Computed values

1. AlN, Ti(Al), charge -1, 2 unpaired electrons, no free-carrier scattering, averaged over directions: HSE06 (partly with r²SCAN force constants) + T-matrix and Boltzmann transport (remark: the same calculation in r2SCAN missed its lab check on dopants that give free carriers; the defect's scattering is probably a little low; leaves out scattering by the defect's spin or reorientation) lattice thermal conductivity κL (300 K, 1e17 defects/cm³) 339 W/m-K, phonon thermal conductivity at 300 K and a defect density of 1 × 10¹⁸ cm⁻³ 330 W/m-K, lattice thermal conductivity κl (300 K, 1e19 defects/cm³) 278 W/m-K, phononic thermal conductivity at 300 K with 1 × 10²⁰ defects per cubic centimeter 153 W/m-K, phonon thermal conductivity at 300 K and a defect density of 1 × 10²¹ cm⁻³ 55.3 W/m-K
2. In-Zn-O in the amorphous phase (In:Zn at. ratio 1:2), nearest metal to an H on metal at an O vacancy holding one H (charge +1): LAK on r²SCAN geometries (remark: such values missed their lab check; a learned potential made the glass; some sites include a lasting rearrangement of the glass) magnitude of the ⁶⁷Zn quadrupole coupling constant C_Q, averaged over 18 sites where the metal is Zn 18.9 MHz, minimum magnitude of the ⁶⁷Zn quadrupolar coupling constant C_Q over 18 sites where that atom is Zn 7.7 MHz, largest absolute ⁶⁷Zn quadrupole coupling constant C_Q among 18 sites occupied by Zn 29.6 MHz, ⁶⁷Zn C_Q magnitude std. dev. (1σ, 18 Zn sites) 6.3 MHz
3. PdSi [Pnma], MnP-type structure, axes b < a < c, in shear on (101) along [010], other stresses relaxed: r2SCAN (remark: not checked against measurements) γ_eng at τ_peak 14 %
4. a-InGaZnO4 cooled at a rate of 3 × 10¹² K/s, In atom (neighbours O at 2.04, 2.07, 2.09, 2.11 and 2.34 Å; nearest metal Zn at 3.04 Å; 3.65 Å from the defect) at an O vacancy holding one H (charge 0; as H on metal; the missing O was bonded to 1 In and 2 Ga; nearest metals Ga at 1.8 Å, Ga at 2.2 Å, In at 2.4 Å, In at 3.2 Å and In at 3.7 Å): r2SCAN (remark: a learned potential made the glass; it may ionize in a larger cell; this form is never the stable one in HSE06) s-projected atomic spin population (PAW sphere) 0.006 electrons, p-electron spin moment of the atom within its PAW sphere 0.001 electrons, d-projected spin population within the atomic PAW sphere 0.000 electrons
5. Ru at the Ir/β-Si3N4 coincidence phase boundary, (111) plane of Ir against (0001) plane of β-Si3N4, one solute atom per 1.60 nm², matched at 25:3 surface cells, rotated by 30°, Si3N4 strained by 3.2% and 3.2%: RPBE (remark: the same calculation in r2SCAN missed its lab check; an idealized interface, with no sites tried inside the Si3N4; the fracture surfaces are metastable) Rice-Wang change in cleavage work per impurity atom (negative when embrittling), impurity left on the Ir side of the cleaved interface -0.02 eV
6. c-[CCHCH(O)CHCH]* → CHCCHCHCHO* on Pt(111): rev-vdW-DF2 (remark: not checked against measurements) energy of reaction with all species adsorbed separately -0.53 eV
7. H-covered Ge(111) with one adatom bound to each topmost Ge, etch step (*Ge)2Ge(OH)2 + H2O(g) + H2O(g) → (*Ge)Ge(OH)3 + *GeH + H2O(g) (H2O breaking the Ge-Ge back bond, with a second H2O as the proton's relay; once the site has reacted with 1 H2O), 1.25 nm² cell: transition-state theory on HSE06-D3(BJ)//r²SCAN+rVV10 with a ωB97M-V cluster correction (remark: r2SCAN+rVV10 missed its lab check on barriers) log10 of the rate constant in s⁻¹ for passage from the adsorbed state through the TS at 25 °C -20.7, log10 of the rate constant in s⁻¹ for passage from the adsorbed state through the TS at 250 °C -6.8, log10 of the rate constant in s⁻¹ for passage from the adsorbed state through the TS at 600 °C 0.7
8. gas-phase proton-transfer reaction Al(C2H5)2I + HI → Al(C2H5)I2 + C2H6: transition-state theory with Eckart tunneling on CCSD(T)//ωB97X-D3(BJ) (remark: the same calculation in ωB97M-V missed its lab check on rates; its basis overbinds saddles with such heavy atoms, so the barrier is probably too low) log10 of the bimolecular rate constant in cm³/(molecule·s) at 100 °C (high-pressure limit) -14.9, log10 of the bimolecular rate constant in cm³/(molecule·s) at 200 °C (high-pressure limit) -14.6, log10 of the bimolecular rate constant in cm³/(molecule·s) at 300 °C (high-pressure limit) -14.4, log10 of the bimolecular rate constant in cm³/(molecule·s) at 400 °C (high-pressure limit) -14.2
9. a 3-layer stack of α-In2Se3-type In2S3 (fourfold side down) in AbBcA BcCaB CaAbC stacking, sites lettered from the bottom, anions in capitals: LDA (remark: not checked against measurements; rough, as the gap is nearly or fully closed) difference in mean electrostatic potential at the atomic sites (layer 2 minus layer 1, counted from the bottom) -788.8 mV, difference in mean electrostatic potential at the atomic sites (layer 3 minus layer 2, counted from the bottom) -765.2 mV
10. monoclinic HfO2 [P21/c], N on O's site next to Sr on Hf's site, in its lowest form at each charge: HSE06 (remark: not checked against measurements) (+3/+2) defect level above the top of the valence band 1.05 eV, pressure dependence of the (+3/+2) level above EV, d(ET − EV)/dP -9 meV/GPa, d[EC − ε(+3/+2)]/dP 10 meV/GPa
11. In-Zn-O in the amorphous phase (In:Zn at. ratio 1:3), Zn atom (bonded to 3 O and 1 H; to 4 O without the defect; 2.14 Å from the defect) at an O vacancy holding one H (charge +1; as H on metal; the missing O was bonded to 4 Zn; nearest metals Zn at 1.9 Å, Zn at 2.0 Å, Zn at 2.1 Å, Zn at 2.7 Å and Zn at 3.4 Å): r2SCAN (remark: such values missed their lab check; a learned potential made the glass) ⁶⁷Zn quadrupole coupling constant (C_Q) 34.5 MHz, electric field gradient asymmetry parameter 0.49
12. Ga interstitial in a-Ga2O3, charge +1, Fermi level at mid-gap, mean over cells' lowest sites: r2SCAN (remark: not checked against measurements; a learned potential made the glass; charge or spin leaves the guest in some cells) dissolution energy relative to bulk Ga -1.36 eV, solution energy (atomic Ga reference) -4.20 eV